1. intermetallic ScAl in Pm-3m, vacancy-assisted chromium migration, Sc-site species + V_Sc pair, chemical-potential range cut off by elemental precipitation or spontaneous vacancies, stability against other compounds not imposed: PBEsol on r²SCAN geometries (remark: the same calculation in r2SCAN missed its lab check; the whole cell distorts, so it may depend on the cell's size; an upper bound; diffusion in real samples may be far faster) activation energy of diffusion with equilibrium vacancies (Sc-rich) 2.82 eV, activation energy of diffusion with equilibrium vacancies (Al-rich) 1.89 eV